Calculated properties

| Compound | Case | Functional | Remark | Result |
|---|---|---|---|---|
| amorphous HfO2 film surface with an areal OH density of 6.7/nm² | reaction O-[C3H9Si]* + HfCp(OMe)3 → O-Hf(C5H5)(OMe)2* + [C3H9Si]OMe (HfCp(OMe)3 = (cyclopentadienyl)trimethoxohafnium) at a full inhibitor layer of (dimethylamino)trimethylsilane (bound by SiMe3(NMe2) + H* → SiC3H9* + C2H7N; 2.5 per nm²), in-plane cell area 1.19 nm² | rev-vdW-DF2//r2SCAN+rVV10 | not checked against measurements; from a constrained structure, not a true saddle; one patch of a glass that a learned potential made | ETS relative to the separated reactants 0.56 eV; activation energy Ea referenced to the adsorbed state 1.29 eV |
| clean W(110) | reaction C7H18NO2Si* → C3H8N* + C4H10O2Si* at a full inhibitor layer of (3-aminopropyl)triethoxysilane (bound by APTES → SiC7H18NO2* + C2H5O*; 1.3 per nm²), in-plane cell area 1.48 nm² | rev-vdW-DF2//r2SCAN+rVV10 | r2SCAN+rVV10 missed its lab check on layers' densities and losses; the products may lie far above their lowest places | energy of reaction to the adsorbed products 0.11 eV |